| Formula | Case | Method | Remark | Charge transition level ε(0/-1) relative to the VBM at +2% biaxial strain in the (001) plane, most favorable defect orientation [eV] |
|---|---|---|---|---|
| diamond cubic Si | pair made of a substitutional C impurity and a substitutional Bi impurity (CSi–BiSi), lowest-energy configuration for each charge state | HSE06 | a charge isn't stable at this strain | 0.817 |